First-principles data

1. Ti3TaC2 (R-3m, rhombohedral), neutral Ti vacancy, 24-atom supercell, referenced to the pure elements: r²SCAN defect formation energy 4.23 eV